Calculated properties

## Ag2Bi4O6(CO3) (Fmm2)
HSE06 with spin-orbit coupling results
excess of the least direct gap over the band gap with spin-orbit coupling in HSE06: 0.06 eV

## RbZnAlAs2 (I-4m2, No. 119)
r²SCAN results
density: 4.40 g/cm³
cohesive energy: 2.94 eV/atom

## Ca2BiVO6 (Cmc21, No. 36)
AMSET without the carriers' screening of phonons (r2SCAN's bands fitted to HSE06's, with spin-orbit coupling) results
share of polar phonons in the pure crystal's scattering of electrons at 900 K: 98 %
ratio of the best axis's peak power factor with electrons at 900 K by AMSET to the worst axis's at that doping: 4.9
peak power factor with electrons at 900 K by AMSET along the best axis: 1.0 μW/(cm K²)
conductivity with 10¹⁹ electrons per cm³ at 900 K by AMSET: 1 S/cm
mobility with 10¹⁹ electrons per cm³ at 900 K by AMSET: 0.0 cm²/(V s)

## BeAl2S4 (Fd-3m, No. 227), (100) face
r²SCAN results
ionization energy: 6.28 eV

## HfPt15In2Sn2 (P4/mmm, No. 123)
r²SCAN results
calculated band gap: 0.00 eV

## Li3InSn2 (Cmcm, No. 63), (041) face
r2SCAN+rVV10 results
surface energy: 0.57 J/m²

## Lu2CrThO8 (P-42m)
HSE results
calculated band gap: 3.46 eV

## Ba4Bi2Cd2O10(O2) (P1, No. 1)
r²SCAN results
volume: 16.1 Å³ per atom